m-zirconia, vanadium-for-Zr substitution, charge +2, spin 1/2, about C1 symmetry, nucleus: Zr with 7 O at 2.03 to 2.23 Å, 2.22 Å from the atom with the most spin
functional: r2SCAN on HSE06 geometries
remark: hardly checked against measurements for such a metal; a lower, rearranged state exists; the isotropic part lacks core polarization; in a test radical the isotropic part was over 25% off the all-electron value
b(⁹¹Zr) (axial hf coupling, A∥ = a + 2b): -0.50 MHz

ordered Hf0.5Zr0.5O2 (Pc), (V_O + Mg_Hf) complex, polar orthorhombic phase, Hf and Zr in alternate (001) planes, charge -1, spin 1/2, on the O site with 2 Hf and 1 Zr at a mean 2.11 Å, about C1 symmetry, nucleus: Zr with 6 O at 2.02 to 2.23 Å, with the most spin
functional: r2SCAN on HSE06 geometries
remark: the isotropic part lacks core polarization; in a test radical the isotropic part was over 25% off the all-electron value
b(⁹¹Zr) (axial hf coupling, A∥ = a + 2b): -11.2 MHz